Calculated properties

We ran HSE06 on r²SCAN geometries on a Zn atom (bonded to 4 O; 3.33 Å from the defect) at an O vacancy holding one H (charge -1; as H on metal; the missing O was bonded to 3 In and 1 Ga; nearest metals Ga at 2.0 Å, In at 2.2 Å, In at 2.3 Å, In at 2.7 Å and In at 3.0 Å) in amorphous InGaZnO4 of low density (5.53 g/cm³) (remark: such values missed their lab check; a learned potential made the glass; metals trap two of the electrons, and in HSE06 such forms are almost never as stable as charge +1) and found that its ⁶⁷Zn C_Q is 16.8 MHz.